First-principles data

With r2SCAN+rVV10//rev-vdW-DF2, we obtain for the reaction CH3CHCH3* → CH3CHCH2* + H* on Al-terminated γ-TiAl(110) (remark: the same calculation in rev-vdW-DF2 missed its lab check; the slab's lower magnetic state isn't used) an intrinsic activation energy of the surface step, from the adsorbed reactant of 0.97 eV.
With RPBE//rev-vdW-DF2, we obtain for the reaction Al(dmap)Cl* → Al(dmap)* + Cl* on Al-terminated θ-CuAl2(001) (dmap: 1-dimethylamino-2-propoxide) (remark: the surface itself rearranges; an earlier saddle may be higher) an intrinsic activation energy of the surface step, from the adsorbed reactant of 0.52 eV.
With RPBE//rev-vdW-DF2, we obtain for the reaction COH* → CO* + H* on Ni-terminated δ-Ni2Si(100) (axes b < a < c) an intrinsic activation energy of the surface step, from the adsorbed reactant of 0.53 eV.
With RPBE//rev-vdW-DF2, we obtain for the reaction Mo(CO)4* → Mo(CO)3* + CO* on Mo(321) an intrinsic activation energy of the surface step, from the adsorbed reactant of 0.71 eV.
Calculations on the splitting of cyclo[C(CHCH2)CHCHCHCH] into cyclo[C(CHCH2)CCHCHCH] and atomic hydrogen on silicon-terminated IrSi(011) (all species adsorbed, axes b < a < c) with RPBE//rev-vdW-DF2 yield an intrinsic activation energy of the surface step, from the adsorbed reactant of 1.03 eV.
Calculations on the reaction CH3NH2* → CH3NH* + H* on Si-terminated C49-TiSi2(021) (axes a < c < b) with r2SCAN+rVV10//rev-vdW-DF2 (remark: the same calculation in rev-vdW-DF2 missed its lab check) yield an intrinsic activation energy of the surface step, from the adsorbed reactant of 0.61 eV and an ETS relative to the gas-phase reactant of -0.51 eV.
Calculations on cyclo[C(CH2CH3)(SiI)CHCHCHCH]* → EtCp* + SiI* on Ni/Si-terminated NiSi(111) with optB88-vdW//rev-vdW-DF2 (remark: the same calculation in rev-vdW-DF2 missed its lab check) yield an intrinsic activation energy of the surface step, from the adsorbed reactant of 0.62 eV.
With optB88-vdW//rev-vdW-DF2, we obtain for the decomposition of surface-bound CH2CHCH2 to surface-bound CH2CHCH and hydrogen adatom on Rh(111) (remark: the same calculation in rev-vdW-DF2 missed its lab check) an intrinsic activation energy of the surface step, from the adsorbed reactant of 0.66 eV.
Calculations on the reaction SiI3* → SiI2* + I* on Ru/Si-terminated CsCl-type RuSi(110) with r2SCAN+rVV10//rev-vdW-DF2 (remark: the same calculation in rev-vdW-DF2 missed its lab check) yield an intrinsic activation energy of the surface step, from the adsorbed reactant of 0.33 eV.
With rev-vdW-DF2, we obtain for the surface reaction HCN_ads → CN_ads + H_ads on CoSi(100), Co/Si termination (remark: this method missed its lab check) an intrinsic activation energy of the surface step, from the adsorbed reactant of 0.63 eV and an ETS relative to the gas-phase reactant of -0.63 eV.
Calculations on Al(N(CH3)2)3F* → Al(N(CH3)2)2F* + N(CH3)2* on the Al-terminated Al3Ti(110) surface with optB88-vdW//rev-vdW-DF2 (remark: the same calculation in rev-vdW-DF2 missed its lab check) yield an intrinsic activation energy of the surface step, from the adsorbed reactant of 0.51 eV.
With optB88-vdW//rev-vdW-DF2, we obtain for the reaction Co(CO)(NO)* → Co(NO)* + CO* on Co/Si-terminated CoSi2(110) (remark: the same calculation in rev-vdW-DF2 missed its lab check; the surface itself rearranges; the saddle is mainly another motion than the bond's breaking) an intrinsic activation energy of the surface step, from the adsorbed reactant of 0.15 eV.
With RPBE//rev-vdW-DF2, we obtain for breakdown of CH3NC(CH3)NCH already adsorbed on ruthenium (10-11) into CH3CNCH3* and HCN* an intrinsic activation energy of the surface step, from the adsorbed reactant of 0.83 eV.
With optB88-vdW//rev-vdW-DF2, we obtain for the bond scission of adsorbed Ni(PF3)4 that gives Ni(PF3)3* and PF3* on the Si-terminated (111) surface of NiSi2 (remark: the same calculation in rev-vdW-DF2 missed its lab check; only an estimate, as no saddle converged) an intrinsic activation energy of the surface step, from the adsorbed reactant of 1.22 eV and an ETS relative to the gas-phase reactant of 0.53 eV.
Calculations on AlH(CH3)I(ads) → Al(CH3)I(ads) + H(ads) on Al-terminated Al3Ta(110) with r2SCAN+rVV10//rev-vdW-DF2 (remark: the same calculation in rev-vdW-DF2 missed its lab check; the top lies below the separated reactants or products) yield an intrinsic activation energy of the surface step, from the adsorbed reactant of 0.48 eV and an ETS relative to the gas-phase reactant of -1.84 eV.
With r2SCAN+rVV10//rev-vdW-DF2, we obtain for SiHCl(ads) → SiH(ads) + Cl(ads) on Si-terminated Mo3Si(110) (remark: the same calculation in rev-vdW-DF2 missed its lab check) an intrinsic activation energy of the surface step, from the adsorbed reactant of 0.58 eV.